Simulation summary

CH$_{2}$NH$_{2}$/C54-TiSi$_{2}$(131) (Si/Ti-terminated, axis convention a < b < c) / rev-vdW-DF2 / shortest interfacial C–Si bond, adsorbate C to surface Si 1.96 Å / shortest interfacial N–Ti bond, adsorbate N to surface Ti 2.22 Å / adsorbate C–H bond length 1.10 Å / adsorbate C–N bond length 1.50 Å / adsorbate N–H bond length 1.03 Å
C2 adsorbed on Si-terminated CoSi2(111) / rev-vdW-DF2 / shortest interfacial C–Si bond, adsorbate C to surface Si 1.83 Å / shortest interfacial C–Co bond, adsorbate C to surface Co 2.11 Å / C-C bond length of the adsorbed species 1.28 Å
CH$_{2}$N(ads) on Si-terminated MoSi$_{2}$(112), tetragonal phase / rev-vdW-DF2 / shortest interfacial C–Si bond, adsorbate C to surface Si 1.99 Å / shortest interfacial N–Si bond, adsorbate N to surface Si 1.76 Å / adsorbate C–H bond length 1.10 Å / adsorbate C–N bond length 1.46 Å
CH$_{3}$C(CH$_{2}$)N on the Si-terminated (111) surface of NiSi$_{2}$ / rev-vdW-DF2 / shortest interfacial C–Si bond, adsorbate C to surface Si 1.95 Å / shortest interfacial N–Si bond, adsorbate N to surface Si 1.76 Å / shortest interfacial N–Ni bond, adsorbate N to surface Ni 2.02 Å / maximum C-H bond length within the adsorbate 1.11 Å / maximum C-C bond length within the adsorbate 1.50 Å / adsorbate C–N bond length 1.29 Å
CH$_{3}$C(O)CHCCH$_{2}$* on Si-terminated IrSi(011) (setting with b < a < c) / rev-vdW-DF2 / shortest interfacial C–Si bond, adsorbate C to surface Si 1.93 Å / shortest interfacial C–Ir bond, adsorbate C to surface Ir 2.15 Å / shortest interfacial O–Si bond, adsorbate O to surface Si 1.69 Å / maximum C-C bond length within the adsorbate 1.55 Å / adsorbate C–O bond length 1.36 Å
C$_{2}$H$_{2}$ on the Si-terminated (10$\bar{1}$2) surface of TaSi$_{2}$ / rev-vdW-DF2 / shortest interfacial C–Si bond, adsorbate C to surface Si 1.86 Å / shortest interfacial C–Ta bond, adsorbate C to surface Ta 2.45 Å / adsorbate C–H bond length 1.10 Å / C-C bond length of the adsorbed species 1.40 Å
CH$_{3}$CH(CH$_{3}$)NCH$_{2}$ on the Ni/Si-terminated NiSi(010) surface (b < a < c setting) / rev-vdW-DF2 / shortest interfacial C–Si bond, adsorbate C to surface Si 1.93 Å / shortest interfacial N–Si bond, adsorbate N to surface Si 1.80 Å / shortest interfacial N–Ni bond, adsorbate N to surface Ni 2.21 Å / maximum C-N bond length within the adsorbate 1.50 Å / maximum C-C bond length within the adsorbate 1.53 Å
CHCHCHCC/δ-Ni$_{2}$Si(100) (Ni-terminated, axes b < a < c) / rev-vdW-DF2 / shortest interfacial C–Si bond, adsorbate C to surface Si 1.81 Å / shortest interfacial C–Ni bond, adsorbate C to surface Ni 1.95 Å / maximum C-C bond length within the adsorbate 1.43 Å / maximum C-H bond length within the adsorbate 1.10 Å